{"formula": "monoclinic rubidium potassium ruthenium oxide (RbKRuO₄)", "sg": "P2₁/m", "xc": "r2SCAN shifted to the HSE06 gap", "long-wavelength index of refraction": 1.79, "ε_inf": 3.21, "RI at 589 nm": 1.86, "long-wavelength Δn": 0.047, "birefringence at 589 nm": 0.047, "E_onset (direct absorption, α = 1/μm) [eV]": 2.74}
{"formula": "triclinic C₁₂H₁₂N₂O₅", "sg": "P-1", "xc": "r2SCAN+rVV10", "formation energy per atom [eV/atom]": -0.2}
{"formula": "hexagonal scandium ruthenium indium germanide (Sc₃RuIn₃Ge₂)", "sg": "P-62m", "xc": "DFT (r2SCAN)", "reflectivity (450 nm) [%]": 53, "reflectivity (550 nm) [%]": 51, "reflectivity (633 nm) [%]": 47, "reflectivity (650 nm) [%]": 47}
{"formula": "tetragonal barium silver osmium oxide (Ba₂AgOsO₆)", "sg": "I4/m", "xc": "DFT (r2SCAN)", "electron band mass [m_e]": 3.60}